Computed values

[transition-state theory on r²SCAN+rVV10] dried a-SiO2 with strained, exposed Si sites and 1.4 free OH/nm², Si3H8 adsorbed, 1.45 nm² supercell (remark: not checked against measurements; one patch of a glass that a learned potential made; the slab has a lower form): Arrhenius activation energy of molecular desorption (250 °C) = 0.45 eV, log10 of the prefactor of molecular desorption in s⁻¹ (250 °C) = 17.1, log10 of the rate constant of molecular desorption in s⁻¹ (150 °C) = 11.7, log10 of the rate constant of molecular desorption in s⁻¹ (250 °C) = 12.8
[transition-state theory on optB88-vdW//r²SCAN+rVV10] amorphous Si3N4 with 4.3 NH2 and 4.3 NH per 100 Å² of surface, Mo(CO)6 adsorbed on a full inhibitor layer of trichloro(propyl)silane (bound by Si(nPr)Cl3 + H* → SiC3H7Cl2* + HCl; 2.6 per nm²), 1.16 nm² supercell (remark: not checked against measurements; one patch of a glass that a learned potential made; the slab has a lower form; with estimated vibrations): Arrhenius activation energy of molecular desorption (250 °C) = 0.70 eV, log10 of the rate constant of molecular desorption in s⁻¹ (150 °C) = 8.1, log10 of the rate constant of molecular desorption in s⁻¹ (250 °C) = 9.7, log10 of the rate constant of molecular desorption in s⁻¹ (350 °C) = 10.8
[transition-state theory on optB88-vdW//r²SCAN+rVV10] bare W(110), trimethylaluminium adsorbed on a full inhibitor layer of bis(dimethylamino)dimethylsilane (bound by SiMe2(NMe2)2 → SiC4H12N* + C2H6N*; 1.3 per nm²), less one molecule per cell,, 1.48 nm² cell (remark: not checked against measurements; with estimated vibrations): Arrhenius activation energy of molecular desorption (250 °C) = 1.89 eV, log10 of the rate constant of molecular desorption in s⁻¹ (150 °C) = -3.2, log10 of the rate constant of molecular desorption in s⁻¹ (250 °C) = 1.1, log10 of the rate constant of molecular desorption in s⁻¹ (350 °C) = 4.0